Calculated properties

Crystal, Symmetry, Case, Functional, Remark, Result
asymmetric 33.6° grain boundary (-2 -13 5)/(-3 -3 2) (Σ33) in fcc Cu, -, -, PBEsol + Landauer transport, the same calculation in r2SCAN missed its lab check, areal resistance 0.205 fΩ m²; mean electron reflection probability for incidence from the (-2 -13 5) grain 20.0 %; mean electron reflection probability for incidence from the (-3 -3 2) grain 17.7 %; Landauer conductance per unit area 0.9180 ×10¹⁵ S/m²
titanium trialuminide, "I4/mmm, no. 139", "oxygen diffusing interstitially, along the fastest axis, almost isotropic, O2 pressure of 1 bar, dilute-solution approximation, compound formation neglected", PBEsol + harmonic transition-state theory on rescaled r2SCAN geometries and vibrations, "not checked against measurements; beyond the dilute limit, so only a formal value", common logarithm of the permeability coefficient in atoms per metre per second at 100 °C 43.8; common logarithm of the permeability coefficient in atoms per metre per second at 400 °C 32.3; common logarithm of the permeability coefficient in atoms per metre per second at 800 °C 27.0
non-crystalline In-Ga oxide of metal composition In:Ga = 3:1, -, "In atom (bonded to 5 O; to 6 O without the defect; 3.99 Å from the defect) at an O vacancy holding one H (charge +1; as H on metal; the missing O was bonded to 1 In and 2 Ga; nearest metals Ga at 1.7 Å, In at 2.2 Å, Ga at 2.4 Å, Ga at 2.7 Å and Ga at 3.5 Å)", LAK on r2SCAN geometries, "such values missed their lab check, which had only other elements; a learned potential made the glass", ¹¹⁵In quadrupolar coupling constant C_Q 201 MHz
"h-BN-like Al0.75Sc0.25N with 25% Ga substitution on the cation sublattice, layers constrained to be planar", -, "stress-free, Al24Sc12Ga12N48 SQS supercell, one configuration", r2SCAN+rVV10, -, mean net Bader charge of Al 2.51 e; mean net Bader charge of Ga 1.70 e; mean net Bader charge of Sc 1.89 e; mean net Bader charge of N -2.15 e